{"formula": "a-HfO₂ (6.7 OH/nm²)", "case": "reaction C2H5O* + H2 → EtOH + H* at a full inhibitor layer of ethanol (bound by EtOH + OH* → C2H5O* + H2O; 5.9 per nm²), surface cell area 1.19 nm²", "xc": "r²SCAN+rVV10", "remark": "one patch of a glass that a learned potential made; the reference surface relaxed to a lower form", "Bader charge of the reacting Hf atom at the transition state [e]": 2.69, "Bader charge of the reacting O atom at the transition state [e]": -1.19}